According to r2SCAN, LaY2Sn [Cmcm] has a number of 5s electrons per tin atom in filled states of 1.4, a centre of gravity of the occupied Sn 5s states with respect to the Fermi energy of -7.20 eV, a number of 5p electrons per tin atom in filled states of 3.2 and a centre of gravity of the occupied Sn 5p states with respect to the Fermi energy of -1.81 eV.
At the r2SCAN level, B2CPrRh2 [I4/mmm, no. 139] shows a reflectivity for light of wavelength 450 nm of 52 %, a reflectivity for light of wavelength 550 nm of 49 %, a reflectivity for light of wavelength 633 nm of 48 % and a reflectivity for light of wavelength 650 nm of 48 %.